Calculated properties

Within transition-state theory on RPBE with PBEsol's prefactor, a single Sb adatom at a B step (with a triangular microfacet) of Rh(111) (remark: the same calculation in r2SCAN+rVV10 missed its lab check on barriers) is found to have a rate constant k(25 °C) per path for hops along the step's lower edge of 950 s⁻¹, a rate constant k(100 °C) per path for hops along the step's lower edge of 69000 s⁻¹, a rate constant k(250 °C) per path for hops along the step's lower edge of 9.1e+06 s⁻¹ and a rate constant k(400 °C) per path for hops along the step's lower edge of 1.4e+08 s⁻¹.